Simulation summary

[DFT-HSE06] KInSe2 (I-42d, tetragonal): average electron effective mass = 0.28 m0